First-principles data

At the r²SCAN+U level, Gd2Ni2O5 (P4/mmm) shows a bulk elastic modulus of 149 GPa.
According to r2SCAN, C2GaTa3 (P63/mmc) has a bulk elastic modulus of 244 GPa.
At the r²SCAN+rVV10 level, BaFSe (Cmce) shows a bulk elastic modulus of 50 GPa.
According to r2SCAN, orthorhombic LaYO3 (Pnma) has a bulk elastic modulus of 144 GPa.
At the r2SCAN level, MnO4Sc2 (Fd-3m) shows a bulk elastic modulus of 158 GPa.
At the r2SCAN level, Co4Fe5 (I4/mmm) shows a bulk elastic modulus of 199 GPa.
According to r2SCAN, GeMn2V (I4/mmm) has a bulk elastic modulus of 86 GPa.
According to r2SCAN, H2NaPd3 (Cmmm) has a bulk elastic modulus of 114 GPa.
According to r2SCAN, Al5N6Ta (C2/m) has a bulk elastic modulus of 269 GPa.
According to r2SCAN, RbBSe3 (P21/c) has a bulk elastic modulus of 16 GPa.
According to r²SCAN+U+rVV10, NaCu3F7 (C2/c) has a bulk elastic modulus of 78 GPa.
At the r2SCAN level, antifluorite K2O (Fm-3m) shows a bulk elastic modulus of 33 GPa.
According to r2SCAN, AgAlMg2Se4 (Pmn21) has a bulk elastic modulus of 53 GPa.
At the r2SCAN level, Ta2BeSi (P21/m) shows a bulk elastic modulus of 216 GPa.
According to r2SCAN, Sn3ZnZr5 (P63/mcm) has a bulk elastic modulus of 114 GPa.
According to r2SCAN, cubic MgO6Sr2W (no spin) has a bulk elastic modulus of 148 GPa.